DFT results

Task: estimate the PBEsol result for HfZr2Ti2N5 (space group Immm) (-0.5% biaxial strain in the (001) plane).
Answer: maximum first-shell Hf–neighbour separation r_max 2.202 Å and out-of-plane strain normal to (001) 0.336 %